Formula, System, Theory, Remark, Result
bare Cu(111) surface, "reaction SiMe3* → SiMe2* + Me* (further dissociation; following SiMe3(NMe2) → SiMe3* + NMe2*; the grafted Si is bonded to three Cu of the surface), surface cell area 0.88 nm²", r2SCAN+rVV10, -, Si-C distance at the transition state (a bond that the reaction breaks) 2.74 Å; lower bound on the transition state's imaginary frequency 116 cm-1
Ge, "manganese in an interstitial position (Mn_{i}), lowest-energy configuration for each charge state", r2SCAN, -, "lowest principal value of the elastic dipole (positive if it expands the crystal) (charge +1, Fermi level at the valence band top) 4.0 eV; middle principal value of the elastic dipole (positive if it expands the crystal) (charge +1, Fermi level at the valence band top) 6.7 eV; highest principal value of the elastic dipole (positive if it expands the crystal) (charge +1, Fermi level at the valence band top) 6.7 eV"
stack of HfO2/nitrided SiO2 on Si(001), "interface 4, the lower (001) face of Si against SiO2", HISS, one small model of the interface; the same calculation in HSE06 missed its lab check, valence band offset (VBM of Si less that of amorphous SiO2) 4.46 eV; conduction band offset (CBM of amorphous SiO2 less that of Si) 2.67 eV
bare Ru(0001), "reaction NH2* → NH* + H* (ligand's decomposition on a metal; following NH3 → NH2* + H), 1.01 nm² cell", transition-state theory on rev-vdW-DF2//r2SCAN+rVV10, -, log10 of the rate constant of crossing the barrier in s⁻¹ (100 °C) 5.7; log10 of the rate constant of crossing the barrier in s⁻¹ (200 °C) 7.2; log10 of the rate constant of crossing the barrier in s⁻¹ (300 °C) 8.2; log10 of the rate constant of crossing the barrier in s⁻¹ (400 °C) 8.9